Compound, Theory, Remark, Result
isolated Ag adatom on Ru(0001) under 1.5% biaxial tensile strain, transition-state theory on PBEsol with r2SCAN+rVV10's prefactor, not checked against measurements, "surface-diffusion hop rate per path, lowest-barrier direction, 25 °C 5e+10 s⁻¹"
single Co adatom on single-layer WS₂ with its in-plane lattice constant expanded by 3% in both directions, transition-state theory on PBEsol with r2SCAN+rVV10's prefactor, the same calculation in r2SCAN+rVV10 missed its lab check on barriers, "surface-diffusion hop rate per path, lowest-barrier direction, 25 °C 0.0072 s⁻¹; surface-diffusion hop rate per path, lowest-barrier direction, 100 °C 6.8 s⁻¹; surface-diffusion hop rate per path, lowest-barrier direction, 250 °C 17000 s⁻¹; surface-diffusion hop rate per path, lowest-barrier direction, 400 °C 1.2e+06 s⁻¹"